Compound; Space group; Case; Method; Remark; Result
Y2SiGe; Amm2, #38; SL with (m, n) = (3, 3); r2SCAN meta-GGA; -; atomic volume 22.2 Å³/atom
Mn2Ga2Se5; -; isolated sheet, bilayer, parallel stacking, Se over Ga; r2SCAN meta-GGA; -; magnetic moment per atom 1.11 Bohr magnetons per atom
LaScAl2O6; P4/mmm; 1 + 1 superlattice; HSE06 hybrid DFT; -; calculated band gap 3.42 eV
Co2GaGe; Fm-3m, #225; -; PBEsol+SOC; -; magnetic moment per atom 0.29 Bohr magnetons per atom
CaYSeS; P4/mmm, #123; SL with (m, n) = (3, 3); DFT (PBEsol); -; atomic volume 22.4 Å³/atom
LuHfMnNi2; Pmmm, #47; SL with (m, n) = (1, 1); DFT (PBEsol); -; "N(E) within ~0.4 eV of EF 1.012 states/eV per atom; DOS spin polarization near EF -14.59 %; highest spin moment of any atom 2.771 μB"
ZrNbC; P3m1, #156; SL with (m, n) = (1, 1); RPA@r2SCAN; -; ΔHf -0.59 eV/atom
MgMnW2O8; P2, #3; SL with (m, n) = (1, 1); PBEsol+SOC; not the ground state; magnetic moment per atom 0.42 Bohr magnetons per atom
SrH2S2; -; sheet, two layers, turned 180°, H over H; HSE12s; -; electron affinity (EA) 1.28 eV
NbMoW6; Pmmm, #47; SL with (m, n) = (1, 1); HSE06 hybrid DFT; -; N(E) within ~0.4 eV of EF 0.337 states/eV per atom
epsilon-Cu3Sn; Pmmn, #59; -; DFT (PBEsol); -; N(E) within ~0.4 eV of EF 0.265 states/eV per atom
ScTlCu2O4; P-3m1, #164; SL with (m, n) = (1, 1); MACE-MPA-0 (machine-learned potential); -; ΔHf -1.60 eV/atom